[r2SCAN+rVV10] Cu2HgSnTe2S2 in C2: volume = 25.1 Å³ per atom
[r2SCANh] AgHg2BSe4 in I-4, tetragonal: formation energy = -0.21 eV per atom
[r2SCAN+rVV10] Ge4SiS6 in Cc, monoclinic: magnetic moment = 0.00 μB per atom
[derived from AMSET without the carriers' screening of phonons (r2SCAN's bands fitted to HSE06's, with spin-orbit coupling), and from the phonons' Boltzmann equation (r2SCAN)] chalcopyrite AgAlS2, temperature: 300: peak figure of merit with holes at 600 K for the lattice scaled from 300 K = 0.835
[r2SCAN] L12 FePd3: shear modulus = 73 GPa, Young's modulus = 195 GPa
[HSE06] inverse trirutile Cr2WO6 in P42/mnm, tetragonal: strongest infrared line in HSE06 = 607 cm⁻¹, strength of the strongest infrared line in HSE06 = 3917 km/mol per formula unit, strength per volume of all the infrared lines in HSE06 = 130.14 km/mol per Å³, share of the strongest infrared line in the strength of all, in HSE06 = 32 %, highest vibration at Γ, without the longitudinal shift, in HSE06 = 888 cm⁻¹
[HSE06] SrTh2Te5 in P21/c, monoclinic: computed least direct gap = 1.44 eV
[r2SCAN] Zr5GaSn3(0001) surface in P63/mcm, hexagonal: surface energy = 1.70 J/m²
[r2SCAN] Er2CuGe4O12 in P-1, triclinic: bulk modulus = 103 GPa
[HSE06] BaMgTe2O7 in Ama2: magnetic moment = 0.00 μB per atom
[HSE06] BaSc2Se4 in Fd-3m, cubic: computed band gap = 2.47 eV
[r2SCAN+rVV10] Ba5Bi2O2 in Ima2, orthorhombic: density = 5.93 g/cm³, energy above competing phases = 40 meV/atom, cohesive energy = 4.37 eV/atom
[r2SCAN+U, with HSE06's ε∞] NiAs2O4 in P42/mbc: highest vibration at Γ, with the longitudinal shift = 826 cm⁻¹
[r2SCAN] SrAu2Ga2 in P4/nmm: formation energy = -0.64 eV per atom
[Boltzmann equation in r2SCAN+U, with O's mass set to 64] K2NiO2 in I4/mmm, temperature: 300, mass of: O, mass: 64.0 (remark: without scattering by spins): lattice thermal conductivity along b at 300 K by the Boltzmann equation in r2SCAN+U, with one element's mass changed = 2.46 W/(m K), lattice thermal conductivity along c at 300 K by the Boltzmann equation in r2SCAN+U, with one element's mass changed = 2.64 W/(m K)
[an index that was given by hand] Pb2CoWO6 in C2/m, monoclinic, gap: HSE06, wavelength: 248, period: 100, width: 30, height: 150 (remark: with an index that was given by hand): wire-grid extinction ratio at 248 nm = 34.3 dB, wire-grid transmittance at 248 nm = 44 %, film's refractive index n at 248 nm = 2.71, film's extinction coefficient k at 248 nm = 1.25
[Boltzmann equation in the hybrid HSE06] half-Heusler TiPtSn, temperature: 300: mean lattice thermal conductivity at 300 K by the Boltzmann equation in HSE06 = 19.94 W/(m K), lattice thermal conductivity in its worst direction at 300 K by the Boltzmann equation in HSE06 = 19.94 W/(m K), ratio of the best direction's lattice thermal conductivity to the worst's at 300 K by the Boltzmann equation in HSE06 = 1.00, mean width of the phonons, as a share of their frequency, at 300 K by the Boltzmann equation in HSE06 = 0.50 %, share of the lattice thermal conductivity that is tunnelling between modes at 300 K by the Boltzmann equation in HSE06 = 0.00 %
[r2SCAN] Bi2FeO6 in P-1, triclinic, temperature: 300 (remark: without scattering by spins): lattice thermal conductivity in its best direction at 300 K by the Boltzmann equation in r2SCAN = 2.02 W/(m K), mean lattice thermal conductivity with one isotope of each element at 300 K by the Boltzmann equation in r2SCAN = 1.75 W/(m K), lattice thermal conductivity along a at 300 K by the Boltzmann equation in r2SCAN = 1.77 W/(m K), lattice thermal conductivity along b at 300 K by the Boltzmann equation in r2SCAN = 1.81 W/(m K), lattice thermal conductivity along c at 300 K by the Boltzmann equation in r2SCAN = 1.81 W/(m K)
[HSE06] Sr3In2P4 in C2/c, monoclinic: computed least direct gap = 1.81 eV, computed band gap with spin-orbit coupling = 1.81 eV
[r2SCAN] spinel ZnGa2O4(311) surface (remark: may be polar): surface energy = 1.56 J/m²
[r2SCAN+rVV10] LiCu5I6 in P3m1: volume = 26.9 Å³ per atom
[r2SCAN] Gd2ICl5(104) surface in Amm2, orthorhombic: surface energy = 0.07 J/m²
[Boltzmann equation in r2SCAN] AgTe2 in Pa-3, cubic (remark: without scattering by electrons; metallic, and in good metals electrons carry most of the heat; the lattice part leaves out scattering by electrons, so may be too high): ratio of the best direction's lattice thermal conductivity to the worst's at 300 K by the Boltzmann equation in r2SCAN = 1.00, lattice thermal conductivity in its worst direction at 300 K by the Boltzmann equation in r2SCAN = 0.72 W/(m K), mean lattice thermal conductivity in r2SCAN at 300 K = 0.718 W/(m K)
[an index that was given by hand] Hf2NbC3 in P-3m1, gap: HSE06, wavelength: 248, period: 100, width: 30, height: 150 (remark: with an index that was given by hand): wire-grid extinction ratio at 248 nm = 41.7 dB, wire-grid transmittance at 248 nm = 39 %, film's refractive index n at 248 nm = 3.13, film's extinction coefficient k at 248 nm = 2.19